Simulation summary

crystal  symmetry  functional  calculated DD-RSH-CAM minimum direct gap minus fundamental gap [eV]
Sr6ZrO8  Fm-3m  DD-RSH-CAM with spin-orbit coupling  0.01
BiAsO3  Pna2_1, #33  DD-RSH-CAM with spin-orbit coupling  0.02
BaSr3Sc2Ga2O10  Ama2  DD-RSH-CAM with spin-orbit coupling  0.00
ordered Mg0.5Hg0.5SiAs2  I-4, #82  DD-RSH-CAM with spin-orbit coupling  0.00
ordered ZnHf0.5Ti0.5N2  Pc, #7  DD-RSH-CAM with spin-orbit coupling  0.58
Sr2Ba2AsPH2  P2_1/m, #11  DD-RSH-CAM with spin-orbit coupling  0.07
In4LaRbI8  P1, #1  DD-RSH-CAM with spin-orbit coupling  0.08
Sn3P4  P-43m, #215  DD-RSH-CAM with spin-orbit coupling  0.03
Be2CuBS4  I-4, #82  DD-RSH-CAM with spin-orbit coupling  0.00